DFT results

| compound | symmetry | method | result |
|---|---|---|---|
| Au$_9$InSn$_2$ | P$\bar{1}$ | r2SCAN | occupation n_5s per Sn atom 1.6; centre of gravity of the occupied Sn 5s states with respect to the Fermi energy -7.29 eV; occupation n_5p per Sn atom 2.7; centre of gravity of the occupied Sn 5p states with respect to the Fermi energy -3.79 eV |
| CeHfV$_2$O$_6$ | P1 | r2SCAN+U | occupation n_3d per V atom 3.3; V 3d-band center vs. VBM (occupied states) -2.13 eV; occupation n_2p per O atom 4.9; O 2p-band center vs. VBM (occupied states) -4.93 eV |
| double perovskite Ba$_2$YBiO$_6$ | - | r2SCAN | occupation n_6p per Bi atom 1.1; Bi 6p-band center vs. VBM (occupied states) -3.60 eV; occupation n_2p per O atom 5.1; O 2p-band center vs. VBM (occupied states) -1.43 eV |
| La2RuIn | Amm2 | r2SCAN | occupation n_5s per In atom 1.2; centre of gravity of the occupied In 5s states with respect to the Fermi energy -5.61 eV; occupation n_5p per In atom 2.1; centre of gravity of the occupied In 5p states with respect to the Fermi energy -1.67 eV |
| AgMn$_3$Cr$_8$S$_{16}$ | R3m | r2SCAN | occupation n_4d per Ag atom 9.7; centre of gravity of the occupied Ag 4d states with respect to the Fermi energy -3.60 eV; occupation n_3d per Mn atom 5.2; centre of gravity of the occupied Mn 3d states with respect to the Fermi energy -3.17 eV; occupation n_3d per Cr atom 4.7; centre of gravity of the occupied Cr 3d states with respect to the Fermi energy -2.31 eV |
| La$_5$Co$_{19}$ | R$\bar{3}$m | r2SCAN | occupation n_5d per La atom 2.6; centre of gravity of the occupied La 5d states with respect to the Fermi energy -2.72 eV; occupation n_4f per La atom 0.2; centre of gravity of the occupied La 4f states with respect to the Fermi energy -1.80 eV; occupation n_3d per Co atom 7.8; centre of gravity of the occupied Co 3d states with respect to the Fermi energy -2.52 eV |
| CaNbWO$_6$ | Pc | r2SCAN+U | occupation n_4d per Nb atom 2.5; Nb 4d-band center vs. VBM (occupied states) -5.62 eV; occupation n_5d per W atom 3.2; W 5d-band center vs. VBM (occupied states) -5.37 eV; occupation n_2p per O atom 4.9; O 2p-band center vs. VBM (occupied states) -4.43 eV |
| HfTiNiRh | F-43m | r2SCAN | occupation n_5d per Hf atom 3.0; centre of gravity of the occupied Hf 5d states with respect to the Fermi energy -3.09 eV; occupation n_3d per Ti atom 2.8; centre of gravity of the occupied Ti 3d states with respect to the Fermi energy -2.32 eV; occupation n_3d per Ni atom 8.8; centre of gravity of the occupied Ni 3d states with respect to the Fermi energy -2.26 eV |